Calculated properties

Calculations on a neutral rhodium-on-aluminum antisite defect (Rh(Al)) in Sc₂Rh₅AlB₂ (P4/mbm, tetragonal) (vs. pure elements, 40 atoms/cell) with optB88-vdW (remark: doubtful: it includes the strain energy of another functional's geometry) yield a defect formation enthalpy ΔHf of 3.2 eV.

With WC, we obtain for a zinc atom occupying a silver lattice site (Zn(Ag)) in Ag₃NbS₄ (P-43m, cubic) (1 out of 12) a computed largest gap near EF of 1.223 eV and a computed electronic gap between occupied and empty levels of 0.000 eV.

Calculations on Cd₂HgS₂Te (I-4m2, tetragonal) with r2SCAN-L yield a computed largest gap near EF of 0.410 eV and a computed electronic gap between occupied and empty levels of 0.410 eV.

With DFT (PBEsol), we obtain for Ca₂Co₄Ge₃P (P4mm, tetragonal) a compression modulus of 104 GPa.

Calculations on LuAlHF₅ (I4mm, tetragonal) with DFT (PBEsol) yield an average volume per atom of 15 Å³ per atom.

With r2SCAN meta-GGA, we obtain for a neutral Fe interstitial in Ti3FeS6 (P-31c) (40-atom cell, from the pure elements) a defect formation enthalpy ΔHf of 0.4 eV.

Calculations on a neutral Ti vacancy (site 2 of 2) in Ti2Co2Ni2GaAl (P-4m2) (32-atom cell) with r2SCAN meta-GGA yield a mean outward relaxation of the nearest neighbours around the defect of 0.015 Å and a max. displacement of host atoms of 0.040 Å.

With HSE06 hybrid DFT, we obtain for a barium atom occupying a strontium lattice site (Ba(Sr)) in Sr₂MgAg (Fm-3m, cubic) (1 out of 16) an electronic density of states near the Fermi level (within about 0.4 eV) of 0.717 states/eV per atom.

With WC, we obtain for the RuPt₂(0 0 1) surface (I4/mmm, tetragonal) (t_film = 17.5 Å) a computed band gap of 0.0 eV.

Calculations on a fluorine atom occupying an oxygen lattice site (F(O)) (next to 6 Sr) in ordered Sr₀.₇₅Ca₀.₂₅O (Pm-3m, cubic) (1 out of 16) with r2SCAN meta-GGA (remark: doubtful: the moment doesn't fit the electron count, so bands are partly filled on this k-mesh) yield a net spin magnetic moment per cell of 0.769 Bohr magnetons and a largest local magnetic moment (spin contribution) of 0.025 Bohr magnetons.

Calculations on MgCd₃Te₂Se₂ (Cmm2, orthorhombic) with DSH yield a computed band gap of 2.0 eV.

Calculations on NiPdAuZn (Pmmm) with WC yield an electronic density of states near the Fermi level (within about 0.4 eV) of 0.934 states/eV per atom, an electron spin polarization in an energy window around EF of -31.91 % and a largest local magnetic moment (spin contribution) of 0.340 Bohr magnetons.